Calculated properties

HSE06//r2SCAN+rVV10 predicts that the reaction 1/2 Br2(g) → Br(surface) on bare InP(110) following bromine adsorption, 1.4 × 10¹⁴ cm⁻² Br added (periodic surface cell, 1.47 nm² in area) (remark: r2SCAN+rVV10 missed its lab check on metals) has a mean ΔE_rxn from zero up to this coverage of -1.24 eV.